DFT results

Q: What does LDA give for CH3N3O2S (P-1, #2) (+2% axial strain in the [001] direction)?
A: The conduction-band effective mass is 6.55 m₀.

Task: estimate the HSE12 result for Y2AuPt3 (P4mm) (remark: doubtful).
Answer: electronic DOS in a window of about ±0.2 eV centered on the Fermi energy 0.277 states/eV per atom

Q: What does HSE06 give for Au4Mg3 (Immm, #71)?
A: The electronic DOS in a window of about ±0.2 eV centered on the Fermi energy is 0.257 states/eV per atom.

Q: What does r²SCAN+rVV10 give for CaMnCl4 (P2/m, #10) (remark: doubtful)?
A: The conduction-band effective mass is 1.77 m₀.

Task: estimate the PET-OMat-S (machine-learned potential) result for VAu2 (Cmcm) (-1.5% biaxial strain in the (001) plane, other dimensions held) (remark: doubtful).
Answer: ΔE vs. the undeformed cell 8.082 meV atom⁻¹ and avg. in-plane stress (+ = tension) -5.481 GPa

Q: What does PET-OMat-S (machine-learned potential) give for Fe4Co2PtNi3 (Amm2, #38)?
A: The polycrystalline shear modulus in the Voigt-Reuss-Hill approximation is 76.09 GPa, the Young's modulus (Voigt–Reuss–Hill average) is 196.2 GPa, the Poisson's ratio (Voigt–Reuss–Hill average) is 0.289, the polycrystalline longitudinal elastic wave velocity v_l is 5.034 km/s, the v_t (polycrystal) is 2.742 km/s and the Debye temperature from elastic constants is 401.2 K.

Task: estimate the r2SCAN result for Cs2Ag2HfSe4 (C222, #21).
Answer: cell length a 6.335 Å, lattice constant b 14.50 Å, c-axis lattice parameter 6.315 Å, theoretical density 5.589 g/cm^3 and average nearest-neighbor distance ⟨d_NN⟩ 2.827 Å

In the lab, unstrained Pt (cubic, Fm-3m) shows a density of 21450 kg/m³ (293 K).
Q: What does r2SCAN give for platinum (R-3m, #166) ((0001)-plane biaxial strain: -1%)?
A: The cell length a is 2.720 Å, the c-axis lattice parameter is 21.39 Å, the theoretical density is 21.27 g/cm^3, the average nearest-neighbor distance ⟨d_NN⟩ is 2.720 Å, the distance from platinum to the closest atom in its first coordination shell is 2.720 Å and the longest Pt–X distance (X = first-shell neighbor) is 2.862 Å.

Q: What does HSE06 give for RuAgCo2Al4 (I4/mmm) (remark: without LO-TO splitting)?
A: The highest optical phonon frequency at Γ is 400 cm^-1.

Task: estimate the PBEsol result for Fe7Ni3 (C2/m, #12).
Answer: cell length a 12.81 Å, lattice constant b 3.442 Å, c-axis lattice parameter 4.997 Å, theoretical density 8.706 g/cm^3, average nearest-neighbor distance ⟨d_NN⟩ 2.444 Å and angle β between the conventional lattice vectors a and c 101.0 °

Task: estimate the MACE-MPA-0 (machine-learned potential) result for Ag13In3 (Amm2, #38).
Answer: E_f -0.03 eV atom⁻¹

Q: What does MACE-MPA-0 (machine-learned potential) give for PtNi2Ge4 (R-3m, #166)?
A: The E_f is -0.30 eV atom⁻¹.